We ran r2SCAN+rVV10 on the reaction Ru(tmm)(CO)3 → Ru(tmm)(CO)2* + CO* (Ru(tmm)(CO)3 = tricarbonyl(trimethylenemethane)ruthenium) at a full inhibitor layer of isopropanol (bound by iPrOH → C3H7O* + ½ H2; 5.0 per nm²) on pristine (100) surface of TiN (slab cell with a surface area of 1.78 nm²) and found that its Bader charge of the reacting Ti atom at the transition state is 1.86 e, its Bader charge of the reacting Ru atom at the transition state is 0.85 e and its Bader charge of the reacting C atom at the transition state is 1.18 e.
When the reaction O-H* + HfCl4 → O-HfCl3* + HCl at a full inhibitor layer of hexafluoroacetylacetone (enol) (bound by Hhfac + OH* → C5HO2F6* + H2O; 2.5 per nm²), less one molecule per cell, on amorphous HfO$_{2}$ with 6.7 OH/nm² (in-plane cell area 1.19 nm², pressure of the gas 10 Pa) is calculated with transition-state theory on ωB97M-V//r2SCAN+rVV10 (remark: not checked against measurements; one patch of a glass that a learned potential made; the reference layer relaxed to a lower form; with estimated vibrations), the log10 of the net rate per site in s⁻¹, ignoring competing reactions (150 °C) is 1.7, the log10 of the net rate per site in s⁻¹, ignoring competing reactions (250 °C) is 3.9 and the log10 of the net rate per site in s⁻¹, ignoring competing reactions (350 °C) is 4.1.